DFT results

amorphous InGaZnO4 with an O vacancy, quenched at a rate of 270 K/ps, sample-averaged, EF = CBM, ½O2 reference by HSE06 (relaxed in HSE06) (remark: a learned potential made the glass; not checked against measurements) -> formation energy at the most stable site (charge +2) 2.19 eV, formation energy at the most stable site (charge 0) 2.35 eV
an O vacancy in amorphous Ga-Zn oxide (Ga:Zn = 2:1), 168-atom sample no. 2, Fermi level at the conduction band minimum, against ½O2 by HSE06 (relaxed in HSE06) (remark: a learned potential made the glass; not checked against measurements) -> formation energy at the most stable site (charge +2) 3.42 eV, formation energy at the most stable site (charge 0) 2.78 eV